Computed values

R-3m Bi2GeTe4(0001) on Pmn21 Cu3PSe4(010) by r2SCAN+rVV10 with HSE06 band edges (remark: this method missed its lab check) => VBO (film − the substrate) 0.15 eV, CBO (film − the substrate) -0.81 eV
P6<sub>3</sub>mc indium nitride (0001)A/R-3m RbHoS<sub>2</sub>(0001) heterojunction by r2SCAN+rVV10 with HSE06 band edges (remark: 4f levels left out) => VBO (film − the substrate) -1.23 eV, CBO (film − the substrate) -3.70 eV
P-4m2 InGaSb<sub>2</sub>(001) [zincblende (100)]/Pnma magnesium tetraboride (101) heterojunction by r2SCAN+rVV10 with HSE06 band edges (remark: this method missed its lab check) => VBO (film − the substrate) 0.02 eV, CBO (film − the substrate) -0.55 eV
I-42d zinc tin phosphide (100)/F-43m indium phosphide (100) heterojunction, coincidence cell 2 by r2SCAN+rVV10 (remark: not checked against measurements) => VBO (film − the substrate) 0.19 eV